compound	symmetry	case	functional	result
LiNa3O2	Ibam	-	PBE	calculated density 1.959 g/cc; mean nearest-neighbor separation 2.165 Å; a-axis length 5.611 Å; b 11.13 Å; unit-cell edge length c 5.861 Å; mean separation ⟨d⟩ between sodium and its 2 closest neighbors 2.186 Å
CaCdSSe	Pmm2	Ga_Cd center, 25% Ga-doped	SCAN	calculated largest energy gap near the Fermi level 1.384 eV; calculated E_LUMO − E_HOMO 0.000 eV